Calculated properties

## hexagonal CaAgIn10 (P6/mmm, #191)
PET-OMAD-S (machine-learned potential) results
lowest zone-center optical phonon frequency (negative if imaginary): -67.35 1/cm